DFT results

hybrid DFT (HSE06) gives Y on Al's site next to Zr on Al's site in α-Al2O3 (R-3c) (in its lowest form at each charge) (remark: the supercell may bias an open shell's anisotropy; not checked against measurements) a transition level above the valence band top at a hydrostatic volume change of -1.5% (+1/0) of 6.066 eV, a transition level above the valence band top at a hydrostatic volume change of +1.5% (+1/0) of 5.951 eV, a transition level above the valence band top at -2% biaxial strain in the (001) plane (+1/0) of 6.079 eV, a transition level above the valence band top at +2% biaxial strain in the (001) plane (+1/0) of 5.708 eV, a transition level above the valence band top at -1% strain under uniaxial stress along [100] in the most favourable orientation (+1/0) of 6.019 eV and a transition level above the valence band top at +1% strain under uniaxial stress along [100] in the most favourable orientation (+1/0) of 5.955 eV. hybrid DFT (HSE06) gives Nb on Hf's site next to Sr on Hf's site in monoclinic HfO2 (P21/c) (in its lowest form at each charge) (remark: the pair may not be bound; the supercell may bias an open shell's anisotropy; not checked against measurements) a transition level above the valence band top at a hydrostatic volume change of -1.5% (-2/-3) of 5.169 eV, a transition level above the valence band top at a hydrostatic volume change of +1.5% (-2/-3) of 4.973 eV, a transition level above the valence band top at -2% biaxial strain in the (001) plane (-2/-3) of 5.223 eV, a transition level above the valence band top at +2% biaxial strain in the (001) plane (-2/-3) of 4.901 eV, a transition level above the valence band top at -1% strain under uniaxial stress along [100] (-2/-3) of 5.121 eV and a transition level above the valence band top at +1% strain under uniaxial stress along [100] (-2/-3) of 5.004 eV.